{"compound": "TiMo2Si6", "space_group": "C222", "method": "DFT-r2SCAN", "optical dielectric constant (real part, 633 nm)": 21, "absorptive part ε2 of the complex permittivity for 633 nm light": 22}
{"compound": "LaNiCuZn2", "space_group": "Imm2", "method": "DFT-r2SCAN", "electronic density of states at the Fermi level N(EF) [per eV per atom]": 0.49}
{"compound": "C12H13ClN2OS", "space_group": "P-1", "method": "r2SCAN+rVV10", "energy above the ground-state hull [meV per atom]": 217, "cohesion energy [eV atom⁻¹]": 4.79, "mass density [g/cm3]": 1.51}
{"compound": "La2Cu2AsO2S", "space_group": "P4mm", "method": "DFT-r2SCAN", "dNN(La–O) [Å]": 2.36, "dNN(Cu–As) [Å]": 2.43, "dNN(Cu–S) [Å]": 2.45}
{"compound": "BaMg2Ag2Sn2", "space_group": "R-3m", "method": "DFT-r2SCAN", "remark": "metallic, and in good metals electrons carry most of the heat", "K/G": 1.79, "longitudinal sound velocity vL [km/s]": 3.73, "transverse speed of sound [km/s]": 2.11, "mean sound velocity vm [km/s]": 2.35, "Debye temp. [K]": 237, "minimum phonon thermal conductivity [W m-1 K-1]": 0.51}
{"compound": "RuOF2", "space_group": "P21/c", "method": "DFT-r2SCAN", "effective mass of electrons at an angle of 13° to the normal of the ab plane [m_0]": 3.2, "electron m* at 13° relative to the a axis [m_0]": 4.6, "electron effective mass along b [m_0]": 12}
{"compound": "Sc3Pd2Ga4", "space_group": "C2/m", "method": "DFT-r2SCAN", "E_form [eV atom⁻¹]": -0.81}
{"compound": "FeZr(PO4)3", "space_group": "Pna21", "method": "r2SCAN+U", "ΔE to next VB (same spin) [eV]": 0.00}
{"compound": "C5H4CdN10", "space_group": "P-1", "method": "r2SCAN+rVV10 shifted to the HSE06 gap", "principal refractive index at 589 nm (axis close to the bc-plane normal)": 1.62, "principal index of refraction at λ = 589 nm with vibration direction 19° from c": 1.80, "n(589 nm) at 34° from the b axis": 2.34}
{"compound": "Ba3Se2S", "space_group": "C2/c", "method": "r2SCAN+rVV10", "B0 [GPa]": 42}
{"compound": "TmAuSn", "space_group": "F-43m", "method": "r2SCAN shifted to the HSE06 gap", "α_dir(589 nm) [per μm]": 47, "maximum theoretical PV efficiency for a 0.5-micrometer-thick absorber (direct absorption only) [%]": 0.2}
{"compound": "SrPd6Sb4", "space_group": "P-6m2", "method": "DFT-r2SCAN", "total DOS at the Fermi energy calculated with SOC [per eV per atom]": 0.40}